formula & symmetry & system & functional & E_vac − E_CBM [eV] \\
\hline
Ba5P4 & Pnma, no. 62 & (001) slab, 8.4 Å thin film & DFT-PBE & 1.35 \\